First-principles data

diamond cubic Si, Hᵢ–V_Si center, most stable geometry for each charge state
functional: DD-r2SCAN
relaxation volume in charge state 0: -8.4 Å3
minimum dE_f/dε over defect orientations for biaxial tensile strain in the (001) plane, charge state 0: 7 meV/%
upper bound over defect orientations of the formation energy change per unit tensile biaxial strain in the (001) plane, defect charge 0: 184 meV/%
rate of change of the formation energy with uniaxial-stress tensile strain along [110], q = 0, lowest value over orientations: -15 meV/%
dE_f/dε for uniaxial stress ∥ [110] (ε > 0 in tension, q = 0, max. over orientations): 182 meV/%